Compound  System  Method  Result
180° domain wall on (100) in polar orthorhombic (Pca21) ZrO₂  ε_biaxial = +2% in the plane perpendicular to the polar axis, tetragonal pattern preserved, polar layers in register  r2SCAN+rVV10  mean bond length of Zr (inside a domain) 2.181 Å; mean bond length of Zr (at the wall) 2.180 Å; mean bond length of Zr (at the moving wall's transition state) 2.196 Å
180° domain wall on (010) in polar orthorhombic (Pca21) Zr₀.₉₂₉Si₀.₀₇₁O₂  tetragonal distortion pattern reversed across the wall, polar layers aligned, Pbca-like at the wall, single random configuration of 168 sites  r2SCAN+rVV10  mean bond length of Zr (inside a domain) 2.165 Å; mean bond length of Si (inside a domain) 1.761 Å; mean bond length of Zr (at the wall) 2.161 Å